Simulation summary

Compound; Case; Functional; Remark; Core-level Si 2p binding-energy shift (relative to the mean line inside the Si without the defect) [eV]
Si(001)–SiO2 interface model 2; "Si atom (bonded to 4 Si at 2.39 to 2.56 Å; 1.4 Å from the defect's centre; 1.0 Å into the Si from the interface) at an O vacancy (charge 0; 0.2 Å into the amorphous SiO2 from the interface) in a stack"; r2SCAN ΔSCF on HSE06 geometries; "atoms' shifts narrowly missed their lab check; one small model of the interface; the frozen core made Si's shifts 12% too large in test molecules"; 0.48